First-principles data

## wurtzite gallium mononitride (P6<sub>3</sub>mc, #186), complex of an In-on-Ga substitution and a N vacancy defect, charge +1, atom: N with 3 Ga at 1.92 to 1.94 Å and 1 In at 2.16 Å, 2.2 Å from the defect
r2SCAN ΔSCF results
remark: such values missed their lab check
N 1s core-level shift relative to the perfect crystal: 0.07 eV
initial-state contribution to the N 1s core-level shift relative to the perfect crystal: 0.21 eV
final-state contribution to the N 1s core-level shift relative to the perfect crystal: -0.14 eV